r2SCAN on HSE06 geometries predicts that the beryllium-beryllium pair (Be(B)–Be(B)) in hexagonal boron nitride (at the measured lattice, charge -1, spin 1/2, about C2 symmetry, nucleus: N with 1 B at 1.41 Å and 2 Be at 1.58 Å, with the most spin) has a quadrupole coupling eQVzz/h of ¹⁴N of 5.76 MHz and a net spin on the atom (in its Voronoi cell) of 0.657 electrons.
r2SCAN on HSE06 geometries predicts that the germanium-zirconium pair (Ge(Al)–Zr(Al)) in aluminum nitride (charge +1, spin 1/2, about Cs symmetry, nucleus: N with 1 Ge at 1.85 Å, 2 Al at 1.91 Å and 1 Zr at 2.24 Å, 2.24 Å from the atom with the most spin) (remark: this charge is never the stable one) has a quadrupole coupling eQVzz/h of ¹⁴N of 2.01 MHz and a net spin on the atom (in its Voronoi cell) of 0.051 electrons.